First-principles data

## Pca2_1 ZrO2 (001) slab in vacuum (6 cation layers), polar axis c, with 3 H2O taken up on each face and 1 × (H⁺ taken off on the positive face and H⁺ added on the negative face) per 27 Å² cell
HSE06 on r2SCAN+rVV10 geometries results
remark: not checked against measurements; some molecules are loosely bound and turn easily; sensitive to the arrangement of H
vacuum level difference between the polar faces (positive minus negative): 1.01 eV